Computed values

At the HSE06+D3 level, rhombohedral Se [R-3] shows a hole mass (harmonic mean over directions) of 1.242 m_e. Experiment gives Se (trigonal, P3121) a hole mass of 1.4 m_e (density-of-states). At the DFT-PBEsol level, InAl₅P₂As₄ [P3m1] (-0.5% biaxial strain in the (0001) plane) shows a hole mass (harmonic mean over directions) of 0.264 m_e, a median energy of the optical transitions of 4.264 eV, an energy relative to the unstrained cell of 0.586 meV/atom and a mean in-plane stress, positive in tension of -0.801 GPa. According to DFT-r2SCAN, Cu₂GeO₃ [Cc] (remark: doubtful: the gap is so narrow that the bands may be inverted) has a hole mass (harmonic mean over directions) of 3.625 m_e. At the r²SCAN+D4 level, C₈H₁₀N₁₄O₄ [P1̄] (+2% biaxial strain in the (001) plane) shows a hole mass (harmonic mean over directions) of 2.075 m_e.